With LDA, we obtain for Ge$_3$C in P$\bar{3}$m1 a formation energy of 0.6 eV per atom. With r2SCAN+rVV10, we obtain for ScPdNi$_4$ intermetallic in F$\bar{4}$3m a density of states within about 0.4 eV of the Fermi level of 1.145 states/eV per atom.